First-principles data

| compound | space group | system | functional | remark | result |
|---|---|---|---|---|---|
| the reaction SiCl3* → SiCl2* + Cl* on Ru/Si-terminated CsCl-type RuSi(110) precovered with 14.4 Si per nm² | - | 0.97 nm² cell | r²SCAN+rVV10//rev-vdW-DF2 | the same calculation in rev-vdW-DF2 missed its lab check on clean surfaces' barriers | activation energy from the adsorbed reactant 0.66 eV |
| ordered In₀.₅Ga₀.₅As | - | recoiling Ga atom, CuAu-ordered zinc blende structure, bonded to 4 As, 144-atom cell at 0 K, kicked along [0.79 -1 -0.08], 30° from pointing at a bonded neighbour, on a line that passes 0.6 Å from the Ga atom 4.1 Å ahead, one trajectory after a recoil of 13.1 eV | r²SCAN molecular dynamics | - | E_kin of the PKA at 59.08 fs 3.36 eV; E_kin of the PKA at 89.02 fs 1.24 eV; E_kin of the PKA at 128.94 fs 0.57 eV; E_kin of the PKA at 196.44 fs 0.23 eV; E_kin of the PKA at 293.42 fs 0.07 eV; E_kin of the PKA at 435.81 fs 0.03 eV |
| InN (11-20) surface, otherwise clean | - | reaction CH3* + H* → CH4(g) (recombinative desorption) at two bonded surface atoms (In-CH3 and N-H), 1.40 nm² cell | r²SCAN+rVV10 | this method missed its lab check on barriers; a higher saddle may lie on the way; the saddle covers only a later part of the step; the saddle covers only part of the step; the surface rearranged as it relaxed | reverse barrier from the adsorbed products 0.89 eV |
| OH-terminated amorphous HfO₂ (6.7 OH nm⁻²) | - | surface Hf atom (bonded to 6 O, and to Cl of the adsorbate; 3.2 Å below the adsorbate-free surface's top heavy atom; one of 2 alike) beside reacted WCl6 (split into Cl5W (on Hf and O) and Cl (on Hf)), coverage 0.84 per nm² | r²SCAN on r²SCAN+rVV10 geometries | one small patch, and a learned potential made the glass; other products may be lower | Hf Bader charge (ground state) 2.64 e; Bader charge of Hf with the core hole (hole charge included) 2.77 e |
| Os₂Al₃ | I4/mmm | free-standing 1.32 nm thick (110) film, 6 atomic layers, 300 K, current along [1-1-1] | PBEsol + non-self-consistent spin-orbit coupling on rescaled r²SCAN geometries | not checked against measurements | ballistic conductance per unit width at E − E_F = -0.2 eV 6.68 G₀/nm; ballistic conductance per unit width at E − E_F = -0.1 eV 6.17 G₀/nm; ballistic conductance per unit width at E − E_F = +0.1 eV 4.52 G₀/nm; ballistic conductance per unit width at E − E_F = +0.2 eV 3.62 G₀/nm |
| SiC | P6₃mc | As on Si's site at the C core of the basal 90° Shockley partial, 4H polytype, Burgers vector 1/3⟨1-100⟩, line along ⟨11-20⟩, glide plane (0001), core structure: glide set, with the single-period reconstruction, one defect per 12.3 Å of line | HSE06 on r²SCAN geometries | the same calculation in r2SCAN missed its lab check in Si; the clean core has a lower form, which was corrected for | defect–dislocation interaction energy, attraction counted as positive, Fermi energy 0.51 eV above the valence band edge 0.25 eV; defect–dislocation interaction energy, attraction counted as positive, Fermi energy 2.61 eV above the valence band edge 0.77 eV |
| Al(CH3)3 adsorbed on Mo(321) precovered with 10.8 F per nm² | - | 1.11 nm² cell | rev-vdW-DF2 | this method missed its lab check on clean surfaces; a pose with a barely broken bond is lower; an adsorbed state may be short-lived; it may split as it lands | adsorbate binding energy (negative = attractive) -0.59 eV |
| amorphous Ga-Zn-O with Ga:Zn = 1:2 | - | O atom (bonded to 2 Ga and 2 Zn at 1.83 to 2.14 Å), defect-free, quenched sample 5 | r²SCAN with semicore states | such values missed their lab check; a learned potential made the glass; the sign means little, as η is near 1 | oxygen-17 quadrupolar coupling C_Q 1.80 MHz |
| gas-phase ligand exchange ScCl3 + Si(CH3)3(N(CH3)2) → Sc(N(CH3)2)Cl2 + SiCl(CH3)3 | - | - | PBE0-D3(BJ)//ωB97X-D3(BJ) | not checked against measurements | reaction enthalpy ΔH_r (298 K) 18.9 kJ mol⁻¹ |
| bilayer of GaSe-type Ga2SSe (Se-Ga-Ga-S from the bottom) on GaS in AbbA CbbC stacking | - | sites lettered from the bottom, anions in capitals, strained to a common lattice | r²SCAN+rVV10 | not checked against measurements | valence band maximum with respect to the top-side vacuum level, at 0.17 of the Γ→K distance -6.221 eV; VBM weight on layer 1 from the bottom 38 %; VBM weight on layer 2 from the bottom 62 %; vacuum-aligned CBM at M (top-side vacuum reference) -4.013 eV; layer-projected weight of the conduction band minimum (CBM) on layer 1 from the bottom 90 %; layer-projected weight of the conduction band minimum (CBM) on layer 2 from the bottom 10 % |
| CHF₃/GaN(10-10) adsorption system with a bare substrate | - | coverage 1.01 per nm², intact | r²SCAN+rVV10 | - | surface distortion energy 0.03 eV; ΔE_def of the adsorbate 0.03 eV; interaction energy between the deformed adsorbate and the deformed surface -0.65 eV; nonlocal dispersion component of E_ads -0.21 eV; zero-point energy change upon adsorption (ΔZPE) 0.02 eV; highest adsorbate harmonic frequency 3127 cm^-1 |
| amorphous mixed oxide of indium, gallium and zinc in the atomic proportions 2:1:2 | - | O atom (bonded to 3 In; 3.01 Å from the defect) at interstitial H (charge -1; as H on metal; nearest metals Zn at 1.6 Å, Ga at 1.8 Å, In at 2.8 Å, In at 3.1 Å and In at 3.3 Å) | DFT (r2SCAN) | such values missed their lab check; a learned potential made the glass; usually not the lowest form at this charge | oxygen-17 quadrupolar coupling C_Q 4.12 MHz; quadrupolar asymmetry 0.30 |
| cubic SrTiO₃ | - | Sr-site Mo | DD-RSH-CAM | - | distance between Mo and its nearest neighbor O in the +1 charge state 1.98 Å; off-center distance of the Mo dopant, charge state +1 0.90 Å |
| the aqueous cleavage of the Si-C bond of Si(OH)2F-CH3 (a cluster model of a low-k organosilicate) by water (helped by ethylenediamine) | - | 3 further explicit waters, etchant at 1 mol/L, associative path | ωB97M-V/SMD//B3LYP-D4 | this method missed its lab check; the change with temperature is unreliable | overall free-energy barrier ΔG‡ (80 °C, largest climb from the reactants or any earlier minimum) 143.0 kJ mol⁻¹; log₁₀(k_TST/s⁻¹) per bond (80 °C, [etchant] = 1 M) -8.3 |
| single V atom on freestanding 1H-WSe₂ monolayer with two adjacent Se vacancies in the top Se layer | - | - | HSE06+rVV10 on r²SCAN+rVV10 geometries | not checked against measurements | permeation barrier through the sheet from the upper side, relative to the adsorption site where the atom lands 3.10 eV; energy barrier for penetration through the sheet from below, measured from the landing site 1.15 eV |
| GaN, layered hexagonal, buckling suppressed by constraint, cation-site dopants Be (12.5%) and Ti (12.5%) | - | stress-free, one quasi-random Ga36Be6Ti6N48 cell | r²SCAN+rVV10 | - | average effective coordination number of N 3.5; average length of bonds to N 1.909 Å |
| initially unpassivated cobalt (0001) surface with hydrogen adsorbed to an areal density of 9.5 atoms/nm² | - | removal of one surface atom as Co(g), 0.63 nm² cell | RPBE//r²SCAN+rVV10 | not checked against measurements; an upper bound | removal energy at the easiest site found, with any ligands taken from the surface 5.70 eV |
| c-BN:Si (F-43m) with Si_B on 1.56% of B sites, 1.3×10²¹ cm⁻³ | - | periodic array of neutral dopants, at the undoped r2SCAN lattice, no spin-orbit coupling | DFT (r2SCAN) | not checked against measurements | free-electron-to-donor ratio n/N_D 1 |
| amorphous mixed oxide of indium, gallium and zinc in the atomic proportions 3:2:1 | - | O atom (bonded to 2 In and 1 Ga; 3.71 Å from the defect) at an O vacancy holding one H (charge +1; as H on metal; the missing O was bonded to 2 In, 1 Ga and 1 Zn; nearest metals Ga at 1.8 Å, Zn at 2.1 Å, In at 2.2 Å, In at 2.5 Å and In at 3.4 Å) | HSE06 on r²SCAN geometries | such values missed their lab check; a learned potential made the glass | oxygen-17 quadrupolar coupling C_Q 4.70 MHz |
| bare Cu(111) | - | surface Cu atom (bonded to 6 Cu, and to 2 O of the adsorbate; 1.0 Å above the adsorbate-free surface's top heavy atom) beside the adsorbed product of the step O2 → O* + O* (O2 dissociates at its O-O bond), coverage 1.14 per nm² | r²SCAN on r²SCAN+rVV10 geometries | the product may have lower forms | Cu Bader charge (ground state) 0.65 e; Bader charge of Cu with the core hole (hole charge included) 1.11 e |
| cleavage of the Si(OH)F-Si back bond (the Si-Si bond) by aqueous OH⁻ and N(CH₃)₄⁺ on an edge of a ten-atom Si cluster capped with H, representing a Si(100) face | - | 3 further explicit waters, etchant at 1 mol/L, its parts already together, associative path | r²SCAN-D4/SMD//B3LYP-D4 | this method missed its lab check; the change with temperature is unreliable | base-10 logarithm of the per-bond Eyring rate in s⁻¹ at 80 °C and a pre-associated etchant concentration of 1 mol L⁻¹ 4.9 |
| Y_i in amorphous Ta₂O₅ | - | charge +3, mean over cells | HSE06 on r²SCAN geometries | not checked against measurements; a learned potential made the glass | barrier for 10 Å migration out of its deepest site 2.78 eV |
| zinc-blende GaSb | - | vacancy–Zn complex (V_{Sb}–Zn_{Ga}), in its lowest form at each charge | hybrid DFT (HSE06) | not checked against measurements | hydrostatic strain-induced shift in formation energy for charge state q = +2 at ΔV/V = +1.5%, with E_F at the valence band maximum -140 meV; change in defect formation energy at +2% biaxial strain in the (001) plane, most favorable orientation, charge state +2, Fermi level at the VBM 33 meV; ΔE_form (+1% strain, uniaxial stress ∥ [110], q = +2, E_F at VBM, most stable orientation) 2 meV |
| ZrC | Fm-3m | dissolved Sc, rich limits set by the pure elements or spontaneous vacancies, ignoring other compounds | PBEsol on r²SCAN geometries | the same calculation in r2SCAN missed its lab check; this route is in doubt | Q (V_Zr mechanism, equilibrium, Zr-rich, from the most stable site) 12.07 eV; equilibrium activation energy Q for diffusion via Zr vacancies in the C-rich limit, measured from its lowest-energy site 11.10 eV |